Simulation summary

We ran DFT (PBE) on rhombohedral Sc₃AlN₄ [R3̄m] and found that its volume is 11 Å³/atom.
When neutral interstitial Li (Liᵢ) in rhombohedral Li₂TaNbO₆ [R3] (40-atom host supercell, chemical potentials taken from the elemental phases) is calculated with DFT (PBE), the defect formation energy is -0.4 eV.
We ran PET-OMat-S (machine-learned potential) on a Sb dopant on a Hg site (Sb_Hg) in tetragonal HgZn₃S₄ [P4̄m2] ((001) biaxial strain ε∥ = +1.2% (ordered-cell indexing), 1 of 4 sublattice sites) and found that its substitution energy is 1.3 eV.
When the (112̄0) surface plane of rhombohedral LiAlS₂ [R3m] (3.8 Å thick) is calculated with PBE+D4, the ionization energy is 6.4 eV.
We ran DFT (PBE) on a Hf dopant on a La site (Hf_La) (site 1 of 3) in monoclinic Cs₃La₃Si₂I₄ [Cc] (1 out of 6) and found that its calculated widest gap near the Fermi level is 0.297 eV and its calculated gap between filled and empty levels is 0.242 eV.
We ran rev-vdW-DF2 on a neutral Nb-on-Mo antisite in NbMo [Cmmm] (32-atom cell, Mo-rich) (remark: doubtful: it includes the strain energy of another functional's geometry) and found that its defect formation energy is 0.2 eV.
When a neutral Se vacancy defect (Vac_Se) (next to 3 Bi and 3 Sb) in a sheet of BiSbSe₃ (calculated in a cell of 35 atoms) is calculated with revTPSS (remark: doubtful), the ionization energy is 5.4 eV.
We ran HSE06@PBE on the (010) surface plane of orthorhombic GeSi₇ [Cmm2] (hydrogen-terminated film, 14.2 Å thick) and found that its calculated band gap is 1.1 eV.
We ran DFT-LDA on tetragonal CdZn₂S₃ [I4̄m2] and found that its calculated widest gap near the Fermi level is 1.615 eV and its calculated gap between filled and empty levels is 1.615 eV.
We ran SevenNet-l3i5 (machine-learned potential) on monoclinic Cr₅Te₅S₃ [Cm] and found that its volume is 23 Å³/atom.
When a nanosheet of orthorhombic Sb₂Se₃ [Pnma] (thickness of 2 layers) is calculated with DFT-LDA, the electron affinity is 4.4 eV. In the lab, Sb2Se3 (Pnma) shows an electron affinity of 4.15 eV.
When tetragonal MgZnO₂ [P4/mmm] is calculated with GW (G0W0@PBEsol), the calculated band gap is 3.3 eV. In the lab, Mg0.5Zn0.5O (alloy) shows a band gap of 4.5 eV (film, metastable solid solution).
When the (100) surface plane of rutile-type SiO₂ (10.5 Å thick) is calculated with DFT (PBEsol), the electron affinity is 3.9 eV. Experimentally, SiO2 (amorphous) has an electron affinity of 0.9 eV (300 K, approximate).
When a neutral C vacancy defect (Vac_C) (site 1 of 3) in tetragonal SnSi₄C₅ [I4̄m2] (calculated in a cell of 50 atoms) is calculated with DFT (PBE), the net spin moment of the cell is 2 μB and the largest spin moment on one atom is 0.066 μB.
We ran DFT (r2SCAN) on the (010) surface plane of monoclinic Nb₂V₂CN₃ [Cm] (4.6 Å thick) and found that its density of states within about 0.2 eV of the Fermi level is 0.571 states/eV per atom.
When monoclinic In₈P₆AsSb [Cm] is calculated with GFN1-xTB (tight binding), the volume is 28 Å³/atom.
When a Br dopant on a Te site (Br_Te) (next to 2 Pt and 1 Zr) in monoclinic ZrPtS₂Te₂ [Pm] (1 out of 8) is calculated with r2SCAN+rVV10, the density of states within about 0.4 eV of the Fermi level is 0.239 states/eV per atom.
We ran PBE+D3(BJ) on a nanosheet of kawazulite (Bi₂Te₂Se) (number of layers: 1) and found that its electron affinity is 4.5 eV.
We ran MEAM (force field) on the (11-20) surface of TiNi3Al2 [P-3m1] (4.1 Å film) and found that its surface energy is 1.9 J/m2.
When rhombohedral ZnCdHfGeO₆ [R3] is calculated with DFT (PBE), the hole mass (harmonic mean over directions) is 2.175 m_e and the energy of mixing from Zn2HfGeO6 and Cd2HfGeO6 in the R3 structure is 21.69 meV/atom.
We ran EAM (force field) on rhombohedral Co₄Ag₃Pd [R3̄m] and found that its shear modulus (Hill average) is 54.51 GPa, its Young's modulus (Hill average) is 147.5 GPa, its elastic constant C11 is 253.8 GPa, its elastic constant C12 is 128.4 GPa, its elastic constant C13 is 115.2 GPa and its elastic constant C33 is 274.1 GPa.
When Cr substituting for V in Ti3V2Si3 [P63/mcm] (1 in 8) is calculated with DFT (PBE) (remark: doubtful: it includes the strain energy of another functional's geometry), the substitution energy is 0.4 eV.
When Cd4TeSSe2 [Pm] is calculated with r2SCAN+D3(BJ) (remark: doubtful: it includes the strain energy of another functional's geometry), the energy of mixing from Cd2SSe and Cd2TeSe in the R3m structure is 9.885 meV/atom.
We ran DFT (r2SCAN) on the (100) surface plane of orthorhombic K₃AuGe₄ [Pmmn] (16.4 Å thick) (remark: doubtful: it includes the strain energy of another functional's geometry) and found that its surface energy is 0.4 J/m2.
When Ta substituting for Ti (site 3 of 3) in Be4HfTi3Si4 [P2/m] (1 in 6) is calculated with DFT (PBE), the density of states within about 0.4 eV of the Fermi level is 0.260 states/eV per atom.
We ran DFT (PBEsol) on cubic Na₅Li₃O₄ [P4̄3m] (remark: doubtful: the cell and its end members may not have kept one structure) and found that its energy of mixing from Li2O and Na2O in the Fm-3m structure is 114.4 meV/atom.
When a (010)-oriented film of TaNb (approximately 14 Å thick, {110} in cubic notation, with hafnium replacing the outermost niobium) is calculated with DFT (PBE), the density of states within about 0.2 eV of the Fermi level is 1.413 states/eV per atom.
We ran PET-OMat-S (machine-learned potential) on rhombohedral Ta₅Al₂C₃ [R3̄m] and found that its elastic constant C44 is 149.9 GPa and its Poisson's ratio (Hill average) is 0.247.
When the (010) surface plane of orthorhombic Sc₂Se₃ [Pnma] (7.6 Å thick) is calculated with hybrid DFT (HSE06), the electron affinity is 4.2 eV.
When the (101) surface plane of cooperite (PtS) (18.1 Å thick) is calculated with rev-vdW-DF2, the electron affinity is 5.2 eV.
We ran RPBE on the (001) surface plane of α-Al (8.1 Å thick) and found that its work function is 4.3 eV. When it is measured, the work function is 4.41 eV (fcc, (001) face).
We ran DFT (PBEsol) on the (0001) surface plane of alpha-quartz GeO₂ (5.7 Å thick) and found that its mean distance to the nearest neighbour is 1.721 Å, its distance between the film's outermost nuclei is 4.821 Å and its shortest distance between two atoms is 1.656 Å.